Calculated properties

Ta(CH3C(CH2)CH3)F4 adsorbate on the Al-terminated Al3Ta(110) slab; rev-vdW-DF2; maximum Ta–F bond distance in the adsorbate: 2.24 Å
HF + GeHF(SiH3)2 reaction yielding GeF2(SiH3)2 + H2 in water, 1 M in pure H2O, no dissociation, no explicit solvent waters; ωB97M-V/C-PCM//B3LYP-D4 (remark: checked against only a few measurements); free energy of reaction ΔG_r (T = 25 °C): -45.7 kJ/mol
gaseous Co(C2H4)2, name: bis(ethylene)cobalt; B2GP-PLYP-D3(BJ)//ωB97X-D3(BJ) (remark: not checked against measurements; the double hybrid and the other functionals disagree); IP_vert: 5.23 eV; first adiabatic ionization energy: 5.06 eV
second transition state in the aqueous oxidation of the Si-Si bond of SiH2(OH)-SiH2PH2 (a cluster model of phosphorus-doped silicon) by HO2⁻, 3 further explicit waters, etchant at 1 mol/L, multistep oxidation; at this point: Si-O forms, Si-Si breaks, O-O breaks and H transfer; B3LYP-D4/C-PCM; Si–Si(leaving group) distance: 2.493 Å; magnitude of the imaginary vibrational frequency: 316 cm^-1